Al(EtCp) adsorbed on Al/Co-terminated CoAl(110) by detailed balance with unit sticking on r2SCAN+rVV10//rev-vdW-DF2 (remark: the same calculation in rev-vdW-DF2 missed its lab check on binding energies; the slab's lower magnetic state isn't used) → log10(k_des/s⁻¹) at 200 °C -20.7, log10(k_des/s⁻¹) at 300 °C -14.0, log10(k_des/s⁻¹) at 400 °C -9.3
Al(CH3)Cl2 adsorbed on Ru(0001) by detailed balance with unit sticking on r2SCAN+rVV10//rev-vdW-DF2 (remark: the same calculation in rev-vdW-DF2 missed its lab check on binding energies; a bond is so stretched that an adsorbate may be little more than its pieces; some starts fell apart, so it may be short-lived) → log10(k_des/s⁻¹) at 200 °C -12.4, log10(k_des/s⁻¹) at 300 °C -7.4, log10(k_des/s⁻¹) at 400 °C -3.8
adsorbed CH3OH on Si-terminated NbSi2(10-12) by detailed balance with unit sticking on optB88-vdW//rev-vdW-DF2 (remark: the same calculation in rev-vdW-DF2 missed its lab check on binding energies) → log10(k_des/s⁻¹) at 200 °C 10.2, log10(k_des/s⁻¹) at 300 °C 11.2, log10(k_des/s⁻¹) at 400 °C 11.8
AlF3 on Al/Ni-terminated NiAl(110) by detailed balance with unit sticking on rev-vdW-DF2 (remark: this method missed its lab check on binding energies) → log10(k_des/s⁻¹) at 200 °C -2.6, log10(k_des/s⁻¹) at 300 °C 0.7, log10(k_des/s⁻¹) at 400 °C 3.1
SiH2Br2 adsorbed on the Si-terminated HfSi(210) surface (b < c < a) by detailed balance with unit sticking on rev-vdW-DF2 (remark: this method missed its lab check on binding energies; some starts fell apart, so it may be short-lived) → log10(k_des/s⁻¹) at 200 °C -4.3, log10(k_des/s⁻¹) at 300 °C -0.7, log10(k_des/s⁻¹) at 400 °C 1.8
N2H4 adsorbed on Hf/N-terminated HfN(100) by detailed balance with unit sticking on rev-vdW-DF2 (remark: this method missed its lab check on binding energies; the program warned about an electronic state) → log10(k_des/s⁻¹) at 200 °C 2.5, log10(k_des/s⁻¹) at 300 °C 5.0, log10(k_des/s⁻¹) at 400 °C 6.8
SiHBr3 adsorbed on the Si-terminated (10-11) surface of hexagonal MoSi2 by detailed balance with unit sticking on r2SCAN+rVV10//rev-vdW-DF2 (remark: the same calculation in rev-vdW-DF2 missed its lab check on binding energies) → log10(k_des/s⁻¹) at 200 °C 11.9, log10(k_des/s⁻¹) at 300 °C 12.6, log10(k_des/s⁻¹) at 400 °C 13.1
MoI3 adsorbed on Mo(111) by detailed balance with unit sticking on optB88-vdW//rev-vdW-DF2 (remark: the same calculation in rev-vdW-DF2 missed its lab check on binding energies) → log10(k_des/s⁻¹) at 200 °C -68.8, log10(k_des/s⁻¹) at 300 °C -53.7, log10(k_des/s⁻¹) at 400 °C -43.0
Al(CH3CH(CH2)CH3)2(CH2CHCH2) adsorbed on Al/Ir-terminated IrAl(110) by detailed balance with unit sticking on optB88-vdW//rev-vdW-DF2 (remark: the same calculation in rev-vdW-DF2 missed its lab check on binding energies; a pose with a barely broken bond is lower; some starts fell apart, so it may be short-lived) → log10(k_des/s⁻¹) at 200 °C -9.6, log10(k_des/s⁻¹) at 300 °C -4.3, log10(k_des/s⁻¹) at 400 °C -0.7
IrF3(ads) on Ir(211) by detailed balance with unit sticking on RPBE//rev-vdW-DF2 (remark: the same calculation in rev-vdW-DF2 missed its lab check on binding energies; some starts fell apart, so it may be short-lived) → log10(k_des/s⁻¹) at 200 °C -14.7, log10(k_des/s⁻¹) at 300 °C -9.0, log10(k_des/s⁻¹) at 400 °C -5.1
1,3-cyclohexadiene adsorbed on Co(0001), chd: 1,3-cyclohexadiene by detailed balance with unit sticking on optB88-vdW//rev-vdW-DF2 (remark: the same calculation in rev-vdW-DF2 missed its lab check on binding energies) → log10(k_des/s⁻¹) at 200 °C 0.8, log10(k_des/s⁻¹) at 300 °C 3.7, log10(k_des/s⁻¹) at 400 °C 5.8
cyclo[CH2CH2CH2CH2CH2CH2]* on Si-terminated TiSi(210) (b < c < a setting) by detailed balance with unit sticking on optB88-vdW//rev-vdW-DF2 (remark: the same calculation in rev-vdW-DF2 missed its lab check on binding energies) → log10(k_des/s⁻¹) at 200 °C 8.8, log10(k_des/s⁻¹) at 300 °C 10.0, log10(k_des/s⁻¹) at 400 °C 10.7
CH3C(CH3)O adsorbed on Ni(111) by detailed balance with unit sticking on optB88-vdW//rev-vdW-DF2 (remark: the same calculation in rev-vdW-DF2 missed its lab check on binding energies) → log10(k_des/s⁻¹) at 200 °C 9.9, log10(k_des/s⁻¹) at 300 °C 11.3, log10(k_des/s⁻¹) at 400 °C 12.3
c-C(CH2)CHCHCHCH/Rh(111) by detailed balance with unit sticking on r2SCAN+rVV10//rev-vdW-DF2 (remark: the same calculation in rev-vdW-DF2 missed its lab check on binding energies; the slab's lower magnetic state isn't used) → log10(k_des/s⁻¹) at 200 °C -25.7, log10(k_des/s⁻¹) at 300 °C -18.0, log10(k_des/s⁻¹) at 400 °C -12.6
EtCpH adsorbed on Ni/Si-terminated NiSi(111), EtCpH: 1-ethylcyclopentadiene by detailed balance with unit sticking on rev-vdW-DF2 (remark: this method missed its lab check on binding energies) → log10(k_des/s⁻¹) at 200 °C -1.8, log10(k_des/s⁻¹) at 300 °C 1.9, log10(k_des/s⁻¹) at 400 °C 4.4
Ru(acac)2(CO)2 adsorbed on Ru/Si-terminated CsCl-type RuSi(110), acac: acetylacetonate by detailed balance with unit sticking on rev-vdW-DF2 (remark: this method missed its lab check on binding energies) → log10(k_des/s⁻¹) at 200 °C 10.6, log10(k_des/s⁻¹) at 300 °C 12.4, log10(k_des/s⁻¹) at 400 °C 13.6
NiCp2 adsorbed on Si-terminated NiSi2(111) by detailed balance with unit sticking on rev-vdW-DF2 (remark: this method missed its lab check on binding energies) → log10(k_des/s⁻¹) at 200 °C 6.4, log10(k_des/s⁻¹) at 300 °C 8.5, log10(k_des/s⁻¹) at 400 °C 10.0
SiH(CH3)3(ads) on Cu(111) by detailed balance with unit sticking on r2SCAN+rVV10//rev-vdW-DF2 (remark: the same calculation in rev-vdW-DF2 missed its lab check on binding energies) → log10(k_des/s⁻¹) at 200 °C 8.4, log10(k_des/s⁻¹) at 300 °C 9.5, log10(k_des/s⁻¹) at 400 °C 10.3
atomic Cl adsorbed on Si-terminated MnP-type RhSi(011) (axes b < a < c) by detailed balance with unit sticking on r2SCAN+rVV10//rev-vdW-DF2 (remark: the same calculation in rev-vdW-DF2 missed its lab check on binding energies) → log10(k_des/s⁻¹) at 200 °C -25.2, log10(k_des/s⁻¹) at 300 °C -18.3, log10(k_des/s⁻¹) at 400 °C -13.5
adsorbed HCl on Al-terminated Al3Ta(110) by detailed balance with unit sticking on optB88-vdW//rev-vdW-DF2 (remark: the same calculation in rev-vdW-DF2 missed its lab check on binding energies) → log10(k_des/s⁻¹) at 200 °C 11.0, log10(k_des/s⁻¹) at 300 °C 11.4, log10(k_des/s⁻¹) at 400 °C 11.7
CH3CHCH2(ads) on W(110) by detailed balance with unit sticking on optB88-vdW//rev-vdW-DF2 (remark: the same calculation in rev-vdW-DF2 missed its lab check on binding energies) → log10(k_des/s⁻¹) at 200 °C -0.2, log10(k_des/s⁻¹) at 300 °C 2.9, log10(k_des/s⁻¹) at 400 °C 5.1
AlHCl2 adsorbed on Al-terminated RuAl(100) by detailed balance with unit sticking on rev-vdW-DF2 (remark: this method missed its lab check on binding energies) → log10(k_des/s⁻¹) at 200 °C -8.5, log10(k_des/s⁻¹) at 300 °C -4.0, log10(k_des/s⁻¹) at 400 °C -0.9
HN(CH3)2 on the Si-terminated IrSi(011) surface (axes b < a < c) by detailed balance with unit sticking on r2SCAN+rVV10//rev-vdW-DF2 (remark: the same calculation in rev-vdW-DF2 missed its lab check on binding energies) → log10(k_des/s⁻¹) at 200 °C -2.9, log10(k_des/s⁻¹) at 300 °C 0.5, log10(k_des/s⁻¹) at 400 °C 2.9
SiI2 adsorbed on Si-terminated CoSi2(111) by detailed balance with unit sticking on r2SCAN+rVV10//rev-vdW-DF2 (remark: the same calculation in rev-vdW-DF2 missed its lab check on binding energies) → log10(k_des/s⁻¹) at 200 °C -12.6, log10(k_des/s⁻¹) at 300 °C -7.4, log10(k_des/s⁻¹) at 400 °C -3.8
AlF2I adsorbed at the Al-terminated γ-TiAl(110) surface by detailed balance with unit sticking on optB88-vdW//rev-vdW-DF2 (remark: the same calculation in rev-vdW-DF2 missed its lab check on binding energies) → log10(k_des/s⁻¹) at 200 °C -6.3, log10(k_des/s⁻¹) at 300 °C -2.2, log10(k_des/s⁻¹) at 400 °C 0.7
SiO on Si-terminated tetragonal WSi2(112) by detailed balance with unit sticking on optB88-vdW//rev-vdW-DF2 (remark: the same calculation in rev-vdW-DF2 missed its lab check on binding energies) → log10(k_des/s⁻¹) at 200 °C -7.6, log10(k_des/s⁻¹) at 300 °C -3.5, log10(k_des/s⁻¹) at 400 °C -0.6
Ti(N(CH3)2)2Cl2 adsorbed on Al-terminated Al3Ti(110) by detailed balance with unit sticking on rev-vdW-DF2 (remark: this method missed its lab check on binding energies) → log10(k_des/s⁻¹) at 200 °C -0.5, log10(k_des/s⁻¹) at 300 °C 3.3, log10(k_des/s⁻¹) at 400 °C 6.0
adsorbed SiHF3 on Si-terminated Mo3Si(110) by detailed balance with unit sticking on rev-vdW-DF2 (remark: this method missed its lab check on binding energies) → log10(k_des/s⁻¹) at 200 °C 8.6, log10(k_des/s⁻¹) at 300 °C 10.0, log10(k_des/s⁻¹) at 400 °C 10.9
adsorbed MoCl3 on β-phase Mo2N(001) with a mixed Mo–N termination by detailed balance with unit sticking on rev-vdW-DF2 (remark: this method missed its lab check on binding energies; some starts fell apart, so it may be short-lived) → log10(k_des/s⁻¹) at 200 °C -37.0, log10(k_des/s⁻¹) at 300 °C -27.3, log10(k_des/s⁻¹) at 400 °C -20.6
CH3F on Al/Rh-terminated RhAl(110) by detailed balance with unit sticking on rev-vdW-DF2 (remark: this method missed its lab check on binding energies) → log10(k_des/s⁻¹) at 200 °C 12.3, log10(k_des/s⁻¹) at 300 °C 12.6, log10(k_des/s⁻¹) at 400 °C 12.8
cod adsorbed on Pt(111), cod: 1,5-cyclooctadiene by detailed balance with unit sticking on optB88-vdW//rev-vdW-DF2 (remark: the same calculation in rev-vdW-DF2 missed its lab check on binding energies) → log10(k_des/s⁻¹) at 200 °C -3.2, log10(k_des/s⁻¹) at 300 °C 0.8, log10(k_des/s⁻¹) at 400 °C 3.5
AlH2Cl adsorbed on Al/Sc-terminated Al3Sc(111) by detailed balance with unit sticking on rev-vdW-DF2 (remark: this method missed its lab check on binding energies; some starts fell apart, so it may be short-lived) → log10(k_des/s⁻¹) at 200 °C -0.8, log10(k_des/s⁻¹) at 300 °C 2.2, log10(k_des/s⁻¹) at 400 °C 4.3